Simulation summary

| Crystal | System | Functional | Remark | Result |
|---|---|---|---|---|
| gaseous GaMe2(OH) | name: hydroxodimethylgallium | binary-encounter-Bethe (BEB) theory on G0W0 levels//ωB97X-D3(BJ) | this method missed its lab check | maximum of the total ionization cross section σ_ion(E) for electron collisions 11.5 Å² |
| reorganized form of the bare monoclinic ZrO2 (001) facet after HF adsorption to a coverage of 16.8 nm⁻² | removal of one surface atom as ZrF4(g), lateral cell area of 1.07 nm² | RPBE//r2SCAN+rVV10 | not checked against measurements; a rebuilt layer, which a real surface needn't reach; an upper bound | energy required for removal at the least strongly held site found, any ligands being taken from the surface 0.87 eV |